Calculated properties

We ran DD-r2SCANH with spin-orbit coupling on BaS₂ (barium disulfide) in C2/c, #15 and found that its smallest vertical gap relative to the band gap Eg, both from DD-r2SCANH is 0.02 eV.
We ran DD-r2SCANH with spin-orbit coupling on PbLi₂GeS₄ in I4̄2m, #121 and found that its smallest vertical gap relative to the band gap Eg, both from DD-r2SCANH is 0.06 eV.